Calculated properties

compound	space group	case	theory	base-10 logarithm of the lithium tracer diffusivity D* (or its upper bound) at 800 K and 2% vacancies on the Li sublattice, by MD using a universal MLIP [cm²/s]	log σ_ion (or upper bound) for Li from uMLIP MD at T = 800 K and 2% Li-site vacancy concentration [S/cm]
LiSbO3	C2/m	element: Li, temperature: 800, vacancies: 2	PET-MAD, by classical dynamics	-5.99	-1.08